RbFeO3 (R-3m); MACE-MPA-0 (machine-learned potential); B0: 46 GPa
ZnCdMgTe₃ (R3m, #160); PET-OMAD-S (machine-learned potential); B0: 40 GPa
ordered Rb₂S₀.₅Se₀.₅ (R3̄m, #166); PBEsol; B0: 16 GPa
ordered InSb₀.₂₅P₀.₇₅ (Cm, #8); PET-MAD-S 1.6 (machine-learned potential); B0: 58 GPa
ordered Mg₀.₅Hg₀.₂₅Zn₀.₂₅S (R3m, #160); PBEsol; B0: 62 GPa
BiSbTe₂S (P2/m, #10); MACE-MPA-0+D3(BJ) (machine-learned potential); B0: 33 GPa
CuPtZr₄ (Cmmm, #65); EAM (force field) (remark: doubtful: it relaxed to a cell whose proportions differ from the given one's by over 8%); B0: 119 GPa
Cu₂AuHg₅ (I4/mmm, #139); MACE-MPA-0 (machine-learned potential); B0: 71 GPa
GaInAgMg (Cm, #8); PBEsol; B0: 59 GPa
Al₄Ga₃Ba (P4/mmm, #123); HSE06; B0: 60 GPa
Ca2SnGeTe4 (P2/m); B3LYP; B0: 38 GPa
Mg2ScAl3O8 (Cm); PBEsol; B0: 191 GPa
InBPSb (R3m); SevenNet-0 (machine-learned potential) (remark: doubtful: it relaxed to a cell whose proportions differ from the given one's by over 8%); B0: 42 GPa
SiBiTe₃ (R3̄, #148); rVV10; B0: 26 GPa
Sn₈Rh₃Co (P422, #89); MACE-MPA-0 (machine-learned potential); B0: 109 GPa
ZnCdHgSe2Te (Cm); MACE-MPA-0 (machine-learned potential); B0: 42 GPa
Zn₄NiY (R3m, #160); SevenNet-l3i5 (machine-learned potential) (remark: doubtful: the cell is unstable against strain in DFT); B0: 85 GPa
ordered MnAs₂.₅P₁.₅ (P1, #1); SevenNet-l3i5 (machine-learned potential); B0: 104 GPa
Fe₂WZr (P4/mmm, #123); PET-OMat-S (machine-learned potential); B0: 191 GPa
Au₂TaZr₅ (P4̄m2, #115); PET-OMat-S (machine-learned potential); B0: 124 GPa
GaZnTiLi (Pmmm, #47); HSE06; B0: 84 GPa
PdS (P4₂/mmc, #131); PBEsol; B0: 116 GPa
ordered Ta₁.₅Nb₀.₅C (Pm, #6); PET-OMAD-S (machine-learned potential); B0: 221 GPa
AlIrMo₃Nb₃ (R3, #146); MACE-MPA-0 (machine-learned potential); B0: 184 GPa
TlSiP (R3m, #160); PBEsol; B0: 64 GPa
AlCu₂Ag (P4/mmm, #123); PET-OMAD-S (machine-learned potential); B0: 126 GPa
BiMg₂SbO₆ (R3̄, #148); SevenNet-0 (machine-learned potential); B0: 118 GPa
BiAgO₃ (C2/m, #12); r2SCAN; B0: 82 GPa
ordered Sc₀.₆Ga₀.₄N (C2/m, #12); PET-MAD-S 1.6 (machine-learned potential); B0: 214 GPa
Bi₂O₂Se (I4/mmm, #139), 2.5 GPa; r2SCAN; B0: 99 GPa
HgTi₂ (I4/mmm, #139); HSE06; B0: 115 GPa
Zn₃Zr₂Ge (Pmm2, #25); SevenNet-0 (machine-learned potential); B0: 108 GPa